Computed values

monoclinic HfO2 (P21/c), C on O's site next to Ta on Hf's site, charge +2, spin 1/2, on the O site with 3 Hf at a mean 2.08 Å, about C1 symmetry, nucleus: O with 3 Hf at 2.05 to 2.10 Å, 2.8 Å from the atom with the most spin / DD-PBE0 on HSE06 geometries / ¹⁷O isotropic hyperfine coupling constant -8.14 MHz / anisotropic part b of the ¹⁷O hyperfine interaction (A∥ = a_iso + 2b) -3.25 MHz / eQV_zz/h at the ¹⁷O nucleus -0.77 MHz / net spin within the atom's Voronoi cell 0.020 electrons